Calculated properties

When a Zn atom (bonded to 4 O; 3.11 Å from the defect) at an O vacancy holding one H (charge +1; as H on metal; the missing O was bonded to 1 In, 1 Ga and 2 Zn; nearest metals Zn at 2.1 Å, Ga at 2.1 Å, In at 2.1 Å, Zn at 2.3 Å and Zn at 3.3 Å) in amorphous InGaZnO4 is calculated with r2SCAN meta-GGA (remark: such values missed their lab check; a learned potential made the glass), the quadrupole coupling C_Q of ⁶⁷Zn is -14.1 MHz and the field-gradient asymmetry η is 0.34.